Calculated properties

With rev-vdW-DF2, we obtain for a sheet of r-BN [R3m] (2 layers) (remark: doubtful) an E$_{vac}$ − E$_{VBM}$ of 5.9 eV.
Calculations on the tetragonal GaPO$_{4}$(100) surface [#82] (4.9-Å-thick slab) with DFT-PBEsol yield an E$_{vac}$ − E$_{VBM}$ of 8.2 eV.
Calculations on the trigonal Te(0001) surface (6.0-Å-thick slab) with DFT-r2SCAN yield an E$_{vac}$ − E$_{VBM}$ of 5.8 eV. Experiment gives Te (P3121) an ionisation energy of 4.9 eV (photoemission threshold).
Calculations on the (110) face of cubic NaLiSe (sodium lithium selenide) [#216] (9.2-Å-thick slab) with DFT-PBE (remark: doubtful: the cells may differ in a second way, such as a distortion that only some of them made, so their differences needn't come from the stated change) yield an E$_{vac}$ − E$_{VBM}$ of 4.4 eV.
Calculations on an atomically thin sheet of orthorhombic Sb$_{4}$S$_{3}$Se$_{3}$ [#31] (number of layers: 1) with PBE0@PBE (remark: doubtful) yield an E$_{vac}$ − E$_{VBM}$ of 6.2 eV.
With DFT-PBE, we obtain for the (010) surface of Ga2AlN3 [Imm2] (4.7 Å film) an E$_{vac}$ − E$_{VBM}$ of 5.3 eV.
With HSE06+D3(BJ), we obtain for the (110) surface of chalcopyrite CuGaSe2 [I-42d] (4.0 Å film) an E$_{vac}$ − E$_{VBM}$ of 6.3 eV.
Calculations on the diamond cubic Si(111) surface [#227] (9.4 Å slab, dangling bonds saturated with H) with DFT-PBE yield an E$_{vac}$ − E$_{VBM}$ of 4.8 eV.
Calculations on an atomically thin sheet of rhombohedral In$_{2}$SeS [#160] (4 ML) with RPBE+D3 (remark: doubtful) yield an E$_{vac}$ − E$_{VBM}$ of 5.9 eV.
With DFT (LDA), we obtain for the (11$\bar{2}$0) face of trigonal MgZnSe$_{2}$ (magnesium zinc selenide) [#156] (8.2-Å-thick slab) an E$_{vac}$ − E$_{VBM}$ of 6.2 eV.
With rSCAN, we obtain for a (010) film of Sc2In3AlN6 (about 10 Å thick (on the ordered crystal's own axes)) an E$_{vac}$ − E$_{VBM}$ of 4.1 eV.
Calculations on a (001) film of Li4NH (about 10 Å thick, with Ag for the outermost Li) with DFT-PBEsol yield an E$_{vac}$ − E$_{VBM}$ of 4.8 eV.
With DFT-r2SCAN, we obtain for the (100) face of monoclinic CdSn$_{2}$O$_{3}$ (cadmium tin oxide) [#12] (9.1-Å-thick slab) an E$_{vac}$ − E$_{VBM}$ of 4.6 eV.
Calculations on the (11-20) surface of Cd2SeTe [P3m1] (8.8 Å film) with DFT (LDA) yield an E$_{vac}$ − E$_{VBM}$ of 5.7 eV.
Calculations on a sheet of 2H-WSSe [P63mc] (1 layer) with DFT (LDA) (remark: doubtful) yield an E$_{vac}$ − E$_{VBM}$ of 5.4 eV.
Calculations on a sheet of 1T-HfS2 [P-3m1] (2 layers) with rev-vdW-DF2 yield an E$_{vac}$ − E$_{VBM}$ of 6.6 eV.
With DFT-PBEsol, we obtain for a slab model of the (001) surface of Cu$_{2}$S (copper sulfide) (ca. 8 Å thick, outermost copper exchanged for lithium) an E$_{vac}$ − E$_{VBM}$ of 3.1 eV.
Calculations on an atomically thin sheet of Mo$_{3}$Te$_{5}$Se with DFT-PBE (remark: doubtful) yield an E$_{vac}$ − E$_{VBM}$ of 5.0 eV.
Calculations on the cubic Ti-Co-Bi compound TiCoBi(110) surface [#216] (10.5-Å-thick slab) with DFT-r2SCAN yield an E$_{vac}$ − E$_{VBM}$ of 4.3 eV.
Calculations on the monoclinic InGa$_{4}$PSb$_{4}$(010) surface [#8] (4.3-Å-thick slab) with PBEsol+D3(BJ) yield an E$_{vac}$ − E$_{VBM}$ of 4.9 eV.
With DFT-PBE, we obtain for the (11-20) surface of CdHgZnS3 [P3m1] (6.0 Å film) an E$_{vac}$ − E$_{VBM}$ of 5.8 eV.
Calculations on the (010) surface of PbZnS2 [Cm] (7.6 Å film) with PW91 (remark: doubtful: the cells may differ in a second way, such as a distortion that only some of them made, so their differences needn't come from the stated change) yield an E$_{vac}$ − E$_{VBM}$ of 5.3 eV.
With PBEsol+D3(BJ), we obtain for the (100) face of tetragonal GaAl$_{4}$P$_{5}$ (gallium aluminum phosphide) [#82] (17.4-Å-thick slab) an E$_{vac}$ − E$_{VBM}$ of 5.6 eV.
With DFT-PBE, we obtain for a (11-20)-oriented surface of sodium bismuth fluoride NaBiF4 [R-3m] (4.0 Å thick film) an E$_{vac}$ − E$_{VBM}$ of 6.7 eV.